Within r²SCAN, an O atom (bonded to 2 In and 1 Zn; 3.86 Å from the defect) at an O vacancy holding one H (charge -1; as H on metal; the missing O was bonded to 2 Ga and 1 Zn; nearest metals Zn at 1.6 Å, Ga at 1.8 Å, Ga at 1.9 Å, Zn at 3.2 Å and In at 3.3 Å) in amorphous-phase InGaZnO₄ (remark: not checked against measurements; a learned potential made the glass; it may ionize in a larger cell; metals trap two of the electrons, and in HSE06 such forms are almost never as stable as charge +1; without the cell's charged background, about 0.2 eV higher per unit of positive charge; with the core hole its sign may differ) is found to have an O 1s binding energy shift in the initial-state approximation, relative to the O mean in the pristine film of -0.22 eV and a defect-induced initial-state shift in the O 1s binding energy of the same atom of 0.00 eV.